| crystal | symmetry | functional | volume [Å³ per atom] |
|---|---|---|---|
| Ca$_{3}$Zn | P4/mmm | r2SCAN meta-GGA | 33 |